O4 Ta1 Tb1 (space group P2/c); HSE06 (remark: 4f moments left out); net spin moment 0.00 Bohr magnetons per atom
Cu2CdSnTe2Se2 (space group C2); r²SCAN+rVV10; net spin moment 0.00 Bohr magnetons per atom
Ba2 In1 O1 (space group Cmcm); r²SCAN+rVV10; net spin moment 0.00 Bohr magnetons per atom
V7Al45 (space group C2/m); r2SCAN; net spin moment 0.00 Bohr magnetons per atom